Calculated properties

transition-state theory on r2SCAN+rVV10 gives the reaction Hf(NMe2)4 → C8H23HfN4* + H* (by C-H scission, on the surface's metal atoms; Hf(NMe2)4 = tetrakis(dimethylamido)hafnium) at a full inhibitor layer of (dimethylamino)trimethylsilane (bound by SiMe3(NMe2) → SiC3H9* + C2H6N*; 1.1 per nm²) on Mo(110)-(2×1)-O (0.5 ML, threefold hollow sites) (1.82 nm² supercell, gas pressure 10 Pa) (remark: not checked against measurements; the inhibitors move aside, over an unknown barrier; with estimated vibrations) a log10 of the prefactor of the reaction from the adsorbed state in s⁻¹ (250 °C) of 7.8.
rev-vdW-DF2//r2SCAN+rVV10 gives the reaction [C4H10O3Si]H* + HfCp(NMe2)3 → [C4H10O3Si]Hf(C5H5)(NMe2)2* + HNMe2 (HfCp(NMe2)3 = (cyclopentadienyl)tris(dimethylamido)hafnium) at a full inhibitor layer of butyltrihydroxysilane (bound by Si(nBu)(OH)3 → SiC4H11O3* + ½ H2; 5.1 per nm²), less one molecule per cell, on bare (0001) face of ruthenium (surface cell area 1.57 nm²) (remark: not checked against measurements; an unconfirmed saddle; the reference layer relaxed to a lower form) a transition-state energy (relative to the separated reactants) of 0.89 eV and an activation barrier (from the adsorbed state) of 1.50 eV.
transition-state theory on rev-vdW-DF2//r2SCAN+rVV10 predicts that MoCl5 adsorbed on a full inhibitor layer of butanethiol (bound by BuSH → C4H9S* + ½ H2; 5.3 per nm²) on W(110)-(2×1)-O (0.5 ML, threefold hollow sites) (surface cell area 1.70 nm²) (remark: not checked against measurements; each molecule is taken to wait as the bound ion; the adsorbed precursor is ionized, so this holds only at about one per cell; with estimated vibrations) has a Arrhenius activation energy of molecular desorption (400 °C) of 0.99 eV, a log10 of the rate constant of molecular desorption in s⁻¹ (250 °C) of 7.2, a log10 of the rate constant of molecular desorption in s⁻¹ (400 °C) of 9.4 and a log10 of the rate constant of molecular desorption in s⁻¹ (550 °C) of 10.7.
optB88-vdW//r2SCAN+rVV10 predicts that the reaction [C2H5O]* + Hf(NMe2)4 → NMe2* + [C2H5O]Hf(NMe2)3 (Hf(NMe2)4 = tetrakis(dimethylamido)hafnium) at a full inhibitor layer of ethanol (bound by EtOH + OH* → C2H5O* + H2O; 5.7 per nm²), less one molecule per cell, on native oxide of Co metal (wurtzite CoO(0001) model, 5.7 bridging OH groups per nm²) (surface cell area 1.40 nm²) (remark: not checked against measurements; from a constrained structure, not a true saddle; this method nearly closes the oxide's gap) has a transition-state energy (relative to the separated reactants) of 0.28 eV and an activation barrier (from the adsorbed state) of 1.14 eV.
transition-state theory on r2SCAN+rVV10 predicts that the reaction [C6H3N3]H* + RuO4 → [C6H3N3]ORuO2(OH)* at a full inhibitor layer of benzotriazole (bound by benzotriazole → C6H4N3* + ½ H2; 5.0 per nm²) on pristine (100) surface of TiN (1.78 nm² supercell, gas pressure 10 Pa) (remark: not checked against measurements; from a constrained structure, not a true saddle; the adsorbed precursor is ionized, so this holds only at about one per cell; the true top may be higher; with estimated vibrations) has a log10 of the prefactor of the reaction from the adsorbed state in s⁻¹ (250 °C) of 10.8.
optB88-vdW//r2SCAN+rVV10 gives the reaction [C2H3O2]* + Ru(PhEt)(Et-chd) → [C2H3O2]Ru(PhEt)* + Et-chd (Ru(PhEt)(Et-chd) = (1-ethyl-1,4-cyclohexadiene)(ethylbenzene)ruthenium) at a full inhibitor layer of acetic acid (bound by AcOH → C2H3O2* + ½ H2; 6.7 per nm²), less one molecule per cell, on bare (111) face of copper (surface cell area 1.48 nm²) (remark: not checked against measurements; from a constrained structure, not a true saddle; the products lie above the transition state) a transition-state energy (relative to the separated reactants) of 0.49 eV.
transition-state theory on rev-vdW-DF2//r2SCAN+rVV10 predicts that the reaction RuO4 → RuO3(H)* + O(H)* (in which its Ru-O bond parts, with what it took from the surface in brackets) on 4H-SiC(0001), with one H on each top Si atom (0.98 nm² cell, gas at 10 Pa) (remark: this method missed its lab check on sticking probabilities; a structure isn't fully relaxed; on the hexagonally stacked one of this polytype's two terraces) has a log10 of the net rate per site in s⁻¹, ignoring competing reactions (150 °C) of -7.1, a log10 of the net rate per site in s⁻¹, ignoring competing reactions (250 °C) of -3.4, a log10 of the net rate per site in s⁻¹, ignoring competing reactions (350 °C) of -1.1 and a log10 of the net rate per site in s⁻¹, ignoring competing reactions (450 °C) of -0.4.
transition-state theory on HSE06-D3(BJ)//r2SCAN+rVV10 gives the reaction [C4H10O3P]H* + HfI4 → [C4H10O3P]HfI3* + HI at a full inhibitor layer of butylphosphonic acid (bound by BuPO3H2 + OH* → PC4H10O3* + H2O; 3.3 per nm²) on a-HfO2 slab with 6.7 surface OH per nm² (1.19 nm² supercell, gas pressure 10 Pa) (remark: not checked against measurements; one patch of a glass that a learned potential made; with estimated vibrations) a log10 of the rate constant of desorption of the gaseous product in s⁻¹ (250 °C) of 9.2.
transition-state theory on ωB97M-V//r2SCAN+rVV10 gives MoO2Cl2 adsorbed on a full inhibitor layer of (dimethylamino)dimethyl(octyl)silane (bound by SiMe2(nOct)(NMe2) + H* → SiC10H23* + C2H7N; 2.8 per nm²), less one molecule per cell, on a-SiO2 slab with 4.1 surface OH per nm² (surface cell area 1.45 nm²) (remark: not checked against measurements; one patch of a glass that a learned potential made; the reference layer relaxed to a lower form; the slab has a lower form; with estimated vibrations) a log10 of the rate constant of molecular desorption in s⁻¹ (250 °C) of 11.7.
transition-state theory on optB88-vdW//r2SCAN+rVV10 predicts that the reaction O-H* + Si3H8 → O-SiH2(SiH3)* + SiH4 on a-Al2O3 slab with 7.2 surface OH per nm² (1.11 nm² supercell, gas pressure 10 Pa) (remark: r2SCAN+rVV10 missed its lab check on sticking probabilities; includes a surface proton's move; one patch of a glass that a learned potential made; other bonds change too; the slab has a lower form; with estimated vibrations) has a Arrhenius activation energy of the reaction from the adsorbed state (250 °C) of 1.10 eV.
rev-vdW-DF2//r2SCAN+rVV10 predicts that bis(ethylcyclopentadienyl)ruthenium adsorbed on a full inhibitor layer of aniline (bound by aniline + OH* → C6H6N* + H2O; 2.7 per nm²) on a-MoO3 surface (4.1 OH nm⁻²) representing the native oxide of molybdenum (surface cell area 1.46 nm²) (remark: not checked against measurements; one patch of a glass that a learned potential made) has a molecular adsorption energy (negative if bound) of -0.83 eV.
transition-state theory on ωB97M-V//r2SCAN+rVV10 gives tetrakis(dimethylamido)hafnium adsorbed on 2×1-reconstructed Ge(100) with both atoms of each dimer terminated by one H apiece (surface cell area 1.28 nm²) (remark: not checked against measurements) a log10 of the rate constant of molecular desorption in s⁻¹ (150 °C) of 10.5 and a log10 of the rate constant of molecular desorption in s⁻¹ (250 °C) of 12.2.
transition-state theory on rev-vdW-DF2//r2SCAN+rVV10 predicts that MoCl5 adsorbed on a full inhibitor layer of 3-hexyne (bound by hexyne → C6H9* + ½ H2; 3.2 per nm²), less one molecule per cell, on distorted cubic TaN(100), bare (surface cell area 1.54 nm²) (remark: not checked against measurements; its electronic state is in doubt; the ideal slab's distortion is peculiar to this cell; with estimated vibrations) has a Arrhenius activation energy of molecular desorption (400 °C) of 5.66 eV, a log10 of the rate constant of molecular desorption in s⁻¹ (250 °C) of -34.9, a log10 of the rate constant of molecular desorption in s⁻¹ (400 °C) of -22.7 and a log10 of the rate constant of molecular desorption in s⁻¹ (550 °C) of -15.0.